First-principles data

ordered Hf0.25Zr0.75O2 [P-4m2], [110] axis strained uniaxially by +0.8% by PBE (remark: doubtful) => reciprocal of the direction-averaged inverse hole effective mass 1.627 m_0
Sr2AlSbO6 [Fm-3m], +2.25% uniaxial strain along [110] by PBEsol => reciprocal of the direction-averaged inverse hole effective mass 0.971 m_0